First-principles data

We ran r²SCAN on Zr2CoAl3 (R-3m, #166) and found that its unscreened plasma energy of free electrons is 2.56 eV, its lowest plasmon is 17.04 eV, its sunlight absorbed by an opaque piece is 44 %, its daylight through a 10 nm film is 25 % and its mean interband ε2 from 800 to 2500 nm is 40.